VNi2Al (110) surface (space group P4/mmm, tetragonal), 7.5 Å film
functional: PET-OMat-S (machine-learned potential)
surface energy γ: 2.14 J/m2

Sc6ZnAl5 (010) surface (space group Cmmm, orthorhombic), 14.2 Å film
functional: LDA
remark: doubtful: it includes the strain energy of another functional's geometry
surface energy γ: 1.58 J/m2

hexalithium uranate (10-11) surface (space group R-3m, rhombohedral), 15.5 Å film
functional: r2SCAN+SOC
surface energy γ: 0.52 J/m2

Sc4C2SSe (space group P-6m2), (11-20) surface, 6.9 Å film
functional: MACE-MPA-0 (machine-learned potential)
surface energy γ: 1.54 J/m2

VPt5Ni6 (001) surface (space group Immm, orthorhombic), 5.6 Å film
functional: r2SCAN
remark: doubtful
surface energy γ: 2.02 J/m2

TaW2 (space group C2/m), (001) surface, 12.1 Å film
functional: PET-OMat-S (machine-learned potential)
surface energy γ: 3.30 J/m2

Mg4In3Ga (space group P4/mmm), (110) surface, 6.8 Å film
functional: HSE06
remark: doubtful: it includes the strain energy of another functional's geometry
surface energy γ: 0.65 J/m2

AuCoS2 (11-20) surface (space group P6_3/mmc, hexagonal), 6.6 Å film
functional: PBEsol
surface energy γ: 0.86 J/m2

La3IrNi2Sn3 (10-10) surface (space group P-62m, hexagonal), 19.2 Å film
functional: r2SCAN+rVV10
surface energy γ: 1.34 J/m2

CaMgLa2 (110) surface (space group P4mm, tetragonal), 13.0 Å film
functional: LDA
remark: doubtful: it includes the strain energy of another functional's geometry
surface energy γ: 0.75 J/m2

Co2Ag3Al3 (010) surface (space group Cm, monoclinic), 5.7 Å film
functional: HSE03
remark: doubtful: it includes the strain energy of another functional's geometry
surface energy γ: 1.23 J/m2

RhAg2Zn5 (100) surface (space group I4/mmm, tetragonal), 3.9 Å film
functional: PBEsol
surface energy γ: 1.25 J/m2